compound; symmetry; system; functional; remark; result; experiment
Ga7P3As3Sb; R3m; +2.4% uniaxial strain along [0001]; r2SCAN; -; "strain-induced change in total energy 5.774 meV per atom; uniaxial stress (tension positive) 3.387 GPa"; -
tetragonal GaMoHf; I4mm, No. 107; -; PET-OMat-S (machine-learned potential); without LO-TO splitting; highest phonon wavenumber at q = 0 (without LO–TO splitting) 201 cm⁻¹; -
tetragonal CdTl2F4; I4/mmm, No. 139; -; HSE06; -; enthalpy of formation -2.00 eV per atom; -
cubic GaSc3N; Pm-3m, No. 221; -; MS0; -; density of states within about 0.2 eV of the Fermi energy 0.451 states/eV per atom; -
monoclinic ordered Mg0.5Cd0.5S; C2/m, No. 12; -; PBEsol; -; "average high-frequency dielectric constant 6.070; n∞ (orientational average) 2.464"; -
tetragonal KRb2TeH; P4/mmm, No. 123; uniaxial strain ε = +3% along [100]; SG4; -; "frequency of the lowest Γ-point optical mode (negative values denote imaginary frequencies) 31.44 cm⁻¹; average high-frequency dielectric constant 4.030; n∞ (orientational average) 2.008"; -
ThO2; Fm-3m; at 12 GPa; PBEsol; -; "frequency of the lowest Γ-point optical mode (negative values denote imaginary frequencies) 326.7 cm⁻¹; directionally averaged lattice thermal conductivity κL at 300 K 36.27 W/m-K; average lattice thermal conductivity of the isotopically pure crystal at 300 K 36.31 W/m-K"; ThO2 (Fm-3m) at ambient pressure: thermal conductivity = 13 W/(m K) (300 K)
SrFeCoSi2; I-4m2; -; HSE06; -; "second-order elastic constant C33 85.51 GPa; second-order elastic constant C44 65.45 GPa; Poisson's ratio (Voigt–Reuss–Hill average) 0.146; speed of sound (longitudinal, polycrystalline) 5.899 km s⁻¹; transverse sound velocity vt of the polycrystalline aggregate 3.799 km s⁻¹; Debye temperature from elastic constants 485.8 K"; -
orthorhombic AlCu2Ag; Pmm2, No. 25; -; PET-OMat-S (machine-learned potential); -; "Voigt–Reuss–Hill shear modulus 30.16 GPa; polycrystalline Young's modulus (Hill) 83.13 GPa; Poisson's ratio (Voigt–Reuss–Hill average) 0.378; speed of sound (longitudinal, polycrystalline) 4.452 km s⁻¹; transverse sound velocity vt of the polycrystalline aggregate 1.972 km s⁻¹; Debye temperature from elastic constants 274.8 K"; -
monoclinic V2ZrS5Se; Cm, No. 8; -; rVV10; -; V/N 20.4 Å^3/atom; -
triclinic Sr3Ra3Te2O4; P-1, No. 2; -; PBEsol; without LO-TO splitting; highest phonon wavenumber at q = 0 (without LO–TO splitting) 425 cm⁻¹; -
BaCrNiAs2; I-4m2; -; PET-OMat-S (machine-learned potential); -; enthalpy of formation -0.61 eV per atom; -
tetragonal Mo2ZrCN2; I4mm, No. 107; in the ZrNb2CN2 lattice; PBEsol; -; product of resistivity and electron mean free path along the c direction 64.51 10⁻¹⁶ Ω m²; -
cubic BiTaNa2O6; Fm-3m, No. 225; -; PBEsol; -; electron effective mass 0.27 m_e; -
trigonal SnPb2STe2; P3m1, No. 156; -; r2SCAN; -; calculated band gap Eg 0.66 eV; -
delafossite CuLaO2; -; -; r2SCAN; -; calculated band gap Eg 2.78 eV; -